Computed values

When cubic ferrous telluride (FeTe) (Fm-3m, cubic) (with the lattice vectors of GaTe) is calculated with PBEsol+SOC, the net magnetization is 1.65 Bohr magnetons per atom.
We ran DFT-PBEsol on monoclinic CuFeSr2O4 (C2/m, monoclinic) (under 3 GPa) and found that its net magnetization is 0.00 Bohr magnetons per atom.